Calculated properties

CaVO<sub>2</sub> (R-3m)
functional: DFT-r2SCAN
net magnetization: 0.0 μB per atom